Simulation summary

DFT-PBEsol run on orthorhombic Ti3MoIr (space group Cmcm) finished: enthalpy of formation = -0.5 eV atom⁻¹
DFT-PBEsol run on monoclinic Sr2GeO4 (strontium orthogermanate) (space group P21/c) finished: enthalpy of formation = -2.6 eV atom⁻¹